1. fluorinated β-Ga$_{2}$O$_{3}$(010) with 11.6×10¹⁴ F/cm², ligand transfer F* + Al(CH3)3 → CH3* + AlF(CH3)2, which hands CH3 to a top Ga atom (originally bonded to 3 F and 2 O; already with 1 CH3 in place of as many F), 1.37 nm² slab cell: r2SCAN+rVV10 (remark: the surface is metastable, as it has a lower form) bond length of the newly formed C–Ga bond in the product state 1.93 Å
2. P42/nmc ZrO$_{2}$ with 6.25 cation% Ge layered plane by plane into adjacent cation planes normal to the polar phase's b-axis, Zr$_{30}$Ge$_{2}$O$_{64}$ supercell, zero stress: DFT (r2SCAN) (remark: the same calculation in r2SCAN+rVV10 missed its lab check) total energy relative to the ferroelectric orthorhombic phase (Pca21) -37.2 meV per formula unit
3. bare rutile SnO2(110), top Sn atom (originally bonded to 5 O) carrying 4 CH3COO (the surface has 4 H on its O atoms), 1.29 nm² cell: r2SCAN+rVV10 (remark: a state may be metastable; crowded by its periodic images; sensitive to the slab's thickness) atomic charge of Sn from Bader analysis 2.61 e, summed ligand Bader charge -2.65 e, outward displacement Δz of the tin atom 3.43 Å, shortest surface bond of the Sn atom 1.96 Å, number of surface atoms still bonded to the Sn atom 1
4. MoNF$_{4}$ bound to the (001) face of β-Mo$_{2}$N terminated by both molybdenum and nitrogen: r2SCAN+rVV10//rev-vdW-DF2 (remark: the same calculation in rev-vdW-DF2 missed its lab check) formation energy referenced to solid Mo and gas-phase HF, NH$_{3}$ and H$_{2}$ -5.74 eV
5. the coincidence interface of RuAl(110) with Al-terminated α-Al2O3(0001), matched at 8:5 surface cells, rotated by 0°, Al2O3 strained by 2.3% and 0.3%: DFT-PBEsol (remark: not checked against measurements; an idealized interface; a lower structure may exist; the conductor's atoms have changed the termination; the interface was relaxed in a higher electronic state; its electronic or magnetic state is unsure) work of separation for cleavage within the RuAl, with its interfacial layer left attached 4.59 J m⁻²
6. gas-phase reaction Ru(C2H5)Cp(CO)2 + cyclo[OSiH2OSiH2] → Ru(OSiH2OSiH2CH2CH3)Cp(CO)2, second reactant: a molecular model of a siloxane ring of two Si; surface modeled: silica: transition-state theory with Eckart tunneling on ωB97M-V//ωB97X-D3(BJ) (remark: not checked against measurements; part of the path wasn't followed, so the barrier may be higher) base-10 logarithm of the high-pressure-limit probability of reaction per collision at 100 °C -30.4, base-10 logarithm of the high-pressure-limit probability of reaction per collision at 200 °C -25.2, base-10 logarithm of the high-pressure-limit probability of reaction per collision at 300 °C -21.8, base-10 logarithm of the high-pressure-limit probability of reaction per collision at 400 °C -19.4
7. bare Ru(0001), reaction C4H9S* → C4H9* + S* at a full inhibitor layer of butanethiol (bound by BuSH → C4H9S* + ½ H2; 5.7 per nm²), 1.57 nm² cell: rev-vdW-DF2//r2SCAN+rVV10 (remark: r2SCAN+rVV10 missed its lab check on layers' densities and losses; the products may lie far above their lowest places) energy change of reaction, with the products still adsorbed 0.25 eV
8. the gas-phase dissociation n-Si4H10⁻ → SiH3SiH2SiH2⁻ + SiH3, parent molecule: tetrasilane: ωB97M-V//ωB97X-D3(BJ) (remark: not checked against measurements) 0 K dissociation energy 1.26 eV
9. wurtzite AlN alloyed with Zn and Ta at 25% and 12.5% of the cation sites, respectively, unstressed, one Al$_{30}$Zn$_{12}$Ta$_{6}$N$_{48}$ SQS, +P to −P along the lowest unconstrained path located, 48 f.u. switched: DFT-PBEsol (remark: not checked against measurements) ferroelectric switching barrier 69.7 meV per formula unit
10. heavily phosphorus-doped 3C-SiC (F-43m, doping concentration 1.5×10²¹ cm⁻³, 3.12% C-site substitution), neutral dopants in a periodic supercell, undoped r2SCAN lattice parameters, without SOC: TASK on r2SCAN geometries (remark: the same calculation in HSE06 missed its lab check) computed E$_{g}$(charged) − E$_{g}$(neutral) for the undoped host with as many extra electrons in jellium -0.045 eV, optical effective mass m*$_{opt}$ of the dopant-free host with as many extra electrons and a uniform neutralizing background 0.346 m₀, unscreened plasma energy E$_{p}$ of the undoped host with an equal conduction-electron density on a uniform positive background 2.45 eV
11. RuCp2 adsorbed on Ru/Si-terminated CsCl-type RuSi(110): rev-vdW-DF2 longest intra-adsorbate Ru-C bond length 2.21 Å, largest C-C bond length inside the adsorbate 1.45 Å
12. CH$_{3}$N(CH$_{3}$)CCH$_{2}$(ads) → CH$_{3}$N(CH$_{3}$)CCH(ads) + H(ads) on NiAl(110) with mixed Al/Ni termination: harmonic transition-state theory on RPBE//rev-vdW-DF2 base-10 logarithm of the forward reaction rate constant in s⁻¹ at 200 °C 8.5, base-10 logarithm of the forward reaction rate constant in s⁻¹ at 300 °C 9.6, base-10 logarithm of the forward reaction rate constant in s⁻¹ at 400 °C 10.4, log10 of the reverse rate constant in s⁻¹ at 300 °C, per site at unit coverages 6.2
13. wurtzite AlN in #186, Ca$_\text{Al}$ center, charge state -1, free-carrier scattering neglected, directionally averaged: PBEsol (partly with r2SCAN force constants) + T-matrix and Boltzmann transport (remark: the same calculation in r2SCAN missed its lab check on dopants that give free carriers; the defect's scattering is probably a little low) critical defect density n$_{c}$ for a 10% loss of lattice thermal conductivity (LTC) at 300 K 4.9e+18 per cm³, critical defect density n$_{c}$ for a 50% loss of lattice thermal conductivity (LTC) at 300 K 8.7e+19 per cm³
14. zincblende GaAs in #216, Ga$_\text{As}$ center, charge +1, spin 3/2, about Td symmetry, nucleus: Ga with 4 Ga at 2.56 to 2.59 Å, part of the defect and with the most spin: DD-PBE0 on HSE06 geometries (remark: the ground state is unsure) net unpaired spin inside the atomic Voronoi polyhedron 0.693 electrons
15. CpH on Mo(321): detailed balance with unit sticking on r2SCAN+rVV10//rev-vdW-DF2 (remark: the same calculation in rev-vdW-DF2 missed its lab check on binding energies) log10 k$_{des}$ (s⁻¹) at 200 °C -13.6, log10 k$_{des}$ (s⁻¹) at 300 °C -8.1, log10 k$_{des}$ (s⁻¹) at 400 °C -4.3
16. MFM capacitor at V = 0 (film: Pca21 Hf$_{0.5}$Zr$_{0.5}$O$_{2}$ (001), both electrodes: TiN (111) with Ti termination), 8 cation planes thick, ordered alloy, rock-salt TiN strained to fit the film, abrupt single-domain model, polarization counted from cubic fluorite, with Ti in place of all the outermost cations at its top interface, polarized toward the top interface: RPBE on r2SCAN+rVV10 geometries (remark: not checked against measurements; sensitive to spin; the film became distorted at an interface; the reference film became distorted at an interface) change in electron barrier height at the top interface relative to the stoichiometric interface 0.12 eV
17. Sb on Sn's site beside a vacancy of S in free-standing monolayer 1T-SnS2: hybrid DFT (HSE06) q at E$_{F}$ = E$_{VBM}$ + E$_{g}$/2 1 e, most positive stable charge state 1 e, most negative stable charge state -1 e
18. gas-phase dissociation RuMe4⁻ → RuMe3 + CH3⁻: ωB97M-V//ωB97X-D3(BJ) (remark: not checked against measurements) 0 K dissociation energy 2.93 eV
19. the reaction cyclo[CH2CH2CH2CH2CH2CH]* → cyclo[CH2CH2CH2CH2CHCH]* + H* on Ir(211): harmonic transition-state theory on r2SCAN+rVV10//rev-vdW-DF2 (remark: the same calculation in rev-vdW-DF2 missed its lab check on barriers) base-10 logarithm of the forward reaction rate constant in s⁻¹ at 200 °C 12.3, base-10 logarithm of the forward reaction rate constant in s⁻¹ at 300 °C 12.4, base-10 logarithm of the forward reaction rate constant in s⁻¹ at 400 °C 12.6, log10 of the reverse rate constant in s⁻¹ at 300 °C, per site at unit coverages 3.8
20. cubic In$_{2}$O$_{3}$, V$_\text{In}$–V$_\text{O}$ center, charge 0, spin 1/2, on the In site with 6 O at a mean 2.19 Å, about C1 symmetry, nucleus: In with 6 O at 2.05 to 2.28 Å, 2.28 Å from the atom with the most spin: hybrid DFT (HSE06) (remark: this charge is never the stable one; the sign means little, as η is near 1) indium-115 quadrupole coupling constant eQV_zz/h 205 MHz, quadrupolar asymmetry parameter η$_{Q}$ 0.98
21. rhombohedral GeTe, Ba$_\text{Ge}$ center: hybrid DFT (HSE06) (remark: this method missed its lab check) only stable charge state q 0.00 e
22. cleavage of the Si–N bond by HF in water for the Si(CH$_{3}$)(OH)$_{2}$-NHSiH$_{3}$ cluster model of SiCN, 3 additional explicit H₂O, etchant at 1 mol L⁻¹, associative reaction path: ωB97M-V/SMD//B3LYP-D4 (remark: this method missed its lab check; the change with temperature is unreliable; ωB97M-V's Si-N barriers are far below those from measured etch rates) effective activation Gibbs energy at 80 °C (maximum rise above the lowest preceding minimum, reactants included) 59.3 kJ/mol, lg(k/s⁻¹) per bond from Eyring theory at 80 °C and c(etchant) = 1 mol/L 4.1
23. H$_{2}$O + Si(OH)(GeH$_{3}$)$_{3}$ → Si(OH)$_{2}$(GeH$_{3}$)$_{2}$ + GeH$_{4}$ (in water), 1 molar in pure water, molecules treated as undissociated, explicit solvent omitted: LC-ωPBE-D3(BJ)/SMD//B3LYP-D4 (remark: checked against only a few measurements) Δ$_{r}$G(25 °C) -76.7 kJ/mol
24. hexagonal La$_{2}$O$_{3}$, F$_\text{O}$ center, charge 0, spin 1/2, on the O site with 6 La at a mean 2.73 Å, about C3v symmetry, nucleus: F with 6 La at 2.79 to 2.84 Å and 6 O at 3.08 to 3.11 Å, part of the defect, 5.04 Å from the atom with the most spin: r2SCAN on HSE06 geometries (remark: this charge is never the stable one; the defect's images may have set the spin's place) net unpaired spin inside the atomic Voronoi polyhedron 0.018 electrons